HfOHI [R-3m] | B1WC | calculated band gap: 3.2 eV
NaLaVO4 [#129], uniaxially strained by -1.5% along [001] | optB88-vdW (remark: not the ground state) | net magnetic moment: 0.1 μB/atom
B2S3 [Cmc21], +1% uniaxial strain along [100], other dimensions held | DFT-r2SCAN | static dielectric constant: 8
VPd2Zn [Fmmm] | PBEsol+DMFT | largest lasting moment of a d shell in the paramagnet: 2.386 μB | largest instantaneous moment of a d shell: 2.866 μB